Computed values

With transition-state theory on optB88-vdW//r²SCAN+rVV10, we obtain for the reaction C5H9O2* + H2O → tBuCOOH + OH* at a full inhibitor layer of pivalic acid (bound by tBuCOOH + OH* → C5H9O2* + H2O; 3.3 per nm²) on amorphous HfO2 with 6.7 OH per 100 Å² of surface (supercell area 1.19 nm², p_gas = 10 Pa) (remark: r2SCAN+rVV10 missed its lab check on layers' densities and losses; a higher saddle may lie on the way; includes a rearrangement of the surface; one patch of a glass that a learned potential made) an Arrhenius activation energy referenced to the adsorbed state at 250 °C of 0.95 eV and a log10[k(250 °C)/s⁻¹] for the adsorbed precursor state reacting of 3.4.
Calculations on the reaction C2H5S* → C2H5* + S* at a full inhibitor layer of diethyl sulfide (bound by Et2S → C2H5S* + C2H5*; 2.2 per nm²) on bare TiN(100) slab (1.78 nm² supercell) with transition-state theory on rev-vdW-DF2//r²SCAN+rVV10 (remark: r2SCAN+rVV10 missed its lab check on layers' densities and losses; the products may lie far above their lowest places; the reference surface relaxed to a lower form; with estimated vibrations) yield a log10(k_−1/s⁻¹) for the reverse step at 250 °C of 4.3.